crystal & case & method & remark & ε(+2/+1) − E$_{VBM}$, 4H-SiC [eV] \\
\hline
oxygen vacancy near the interface between nitrided SiO$_2$ and the polar faces of 4H-SiC & in a-SiO$_2$ at a distance of 5.4 Å from interface 2, where the 4H-SiC (000-1) C face meets nitrided SiO$_2$, at a position bonded to 2 Si & HISS & one site in one model; the carrier is trapped on other atoms nearby; its rebonding leaves an atom further out short of a bond; not converged with the cell's size; the same calculation in HSE06 missed its lab check & 0.27 \\